Calculated properties

Crystal; Space group; Case; Method; Remark; Result; experimental value
Au; Fm-3m; (001) surface, 4.2 Å film; DFT-PBE; -; average DOS within approximately ±0.2 eV of the Fermi level 0.330 states/eV per atom; -
TiSi; -; (100)-oriented film, ~10 Å thick, outermost Si replaced by Al; DFT-PBE; -; average DOS within approximately ±0.2 eV of the Fermi level 0.699 states/eV per atom; -
monoclinic WO3; P21/c; Mo substituting for W (site 1 of 2), 1 in 8; DFT-PBEsol; doubtful: the cells may differ in a second way, such as a distortion that only some of them made, so their differences needn't come from the stated change; "lattice parameter along the a axis 7.641 Å; lattice parameter b 7.462 Å; c-axis lattice parameter 7.640 Å; average bond length at the dopant site (6 nearest neighbors) 1.922 Å; ΔV_atom/V_atom -0.714 %"; -
HgFeAl4S8; F-43m; v_S× (next to 3 Al and 1 Fe), 28-atom host supercell; DFT-PBEsol; -; "spin polarization around the Fermi energy -91.10 %; total magnetic moment per cell 6.039 Bohr magnetons; largest local magnetic moment (spin contribution) 2.756 Bohr magnetons"; -
MnFeCo3Ni3; P-4m2; -; AM05; -; "average DOS within approximately ±0.4 eV of the Fermi level 1.291 states/eV per atom; spin polarization around the Fermi energy 1.59 %; largest local magnetic moment (spin contribution) 2.551 Bohr magnetons"; -
chalcopyrite CuGaSe2; -; (110) facet, 7.9 Å slab; PW91; -; CBM depth below vacuum 3.84 eV; CuGaSe2 (I-42d): electron affinity = 4 eV
NbWO4; P-6m2; neutral Nb vacancy, 24-atom cell; PBE+D3(BJ); -; "average outward breathing displacement of the defect's nearest neighbours 0.038 Å; maximum host-atom displacement Δr_max 1.620 Å"; -
WMoRu6; Amm2; Ru_W×, 32-atom supercell at -4.5% (11-20) epitaxial strain; DFT-r2SCAN; -; average DOS within approximately ±0.4 eV of the Fermi level 0.813 states/eV per atom; -